CdZnIn4O8 (F-43m), +2% biaxial strain in the (110) plane by MACE-MPA-0 (machine-learned potential) => E_strained − E_unstrained 7.332 meV/atom, mean biaxial stress (tension positive) 4.163 GPa
rhombohedral TaBiBa2O6 by PBEsol => V/N 16 Å3/atom
Al2BeP2S (P-6m2, #187) by r2SCAN => computed lowest direct bandgap 1.353 eV
CaSrAsI (Pmm2, #25), +1% biaxial strain in the (001) plane, other dimensions held by r2SCAN => hole effective mass (harmonic mean over directions) 0.913 m₀